First-principles data

Ca3UZr2P6 in C2/m, No. 12 by r2SCAN -> magnetic moment 0.0 μB per atom
C13H13CuKN2O3S in P-1, No. 2 by r2SCAN+rVV10 -> magnetic moment 0.0 μB per atom
C6H6CoNO3P in P-1, No. 2 by r2SCAN+rVV10 -> magnetic moment 0.0 μB per atom
manganese(II) orthovanadate in I-4, No. 82 by r2SCAN+U -> magnetic moment 0.1 μB per atom
Na2AgCuCl5 in Cmc2_1, No. 36 by r2SCAN+U -> magnetic moment 0.1 μB per atom
Cs3IBr in P2_1/m, No. 11 by r2SCAN+rVV10 -> magnetic moment 0.1 μB per atom
Ba4AgSn3O12 in Im-3m by r2SCAN -> magnetic moment 0.0 μB per atom
EuCu5In in R-3m, No. 166 by r2SCAN -> magnetic moment 0.0 μB per atom
Fe5Se4 in I4/m, No. 87 by r2SCAN -> magnetic moment 0.0 μB per atom
CsLiPuCl4 in P2_1/m, No. 11 by r2SCAN+rVV10 -> magnetic moment 0.9 μB per atom
CuV2Se4 in Pm by r2SCAN -> magnetic moment 0.4 μB per atom
SrMn2(PO4)2 in P-1, No. 2 by r2SCAN+U -> magnetic moment 0.0 μB per atom
CaPaWO6 in P-31c, No. 163 by r2SCAN -> magnetic moment 0.1 μB per atom
Na2YMoF8 in P2/m, No. 10 by r2SCAN+U -> magnetic moment 0.0 μB per atom
Ba4HgIn in P4/mmm by r2SCAN -> magnetic moment 0.0 μB per atom
Cu2Ru3O8 in C2/m, No. 12 by r2SCAN -> magnetic moment 0.0 μB per atom